Calculated properties

Compound	Case	Theory	Remark	E_V − E_F [eV]	Fermi level position below the conduction band minimum [eV]
silicon-doped GaAs (F-43m) with a dopant concentration of 8.1×10²⁰ atoms/cm³ (3.7% of the arsenic replaced)	regularly spaced neutral dopants, constrained to the pristine r2SCAN cell, no SO coupling	TASK on r²SCAN geometries	not checked against measurements	0.261	1.755